Simulation summary

amorphous SiO2 with 4.1 OH per nm², reaction C2H2N3* + H2 → triazole + H* at a full inhibitor layer of 1,2,4-triazole (bound by triazole + OH* → C2H2N3* + H2O; 3.4 per nm²), 1.45 nm² cell | rev-vdW-DF2//r²SCAN+rVV10 (remark: r2SCAN+rVV10 missed its lab check on layers' densities and losses; one patch of a glass that a learned potential made; the slab has a lower form) | activation barrier relative to the adsorbed state: 1.32 eV | transition-state energy relative to the separated reactants: 1.20 eV | reaction energy before product desorption, relative to the separated reactants: -0.03 eV | energy of the separated products relative to the separated reactants: 0.61 eV | desorption energy of the gaseous by-product: 0.64 eV
nitrogen substituting for oxygen in amorphous InGaZnO4 generated with a cooling rate of 3 K/ps, O site coordinated by one Ga (1.85 Å), one Zn (1.96 Å) and two In (2.16, 2.38 Å) in the pristine host | DD-PBE0 (remark: a learned potential made the glass; not checked against measurements, and a related check on crystals missed; one site in one model) | (+/−) charge transition level below the CBM: 1.68 eV | (+/−) charge transition level above the VBM: 1.81 eV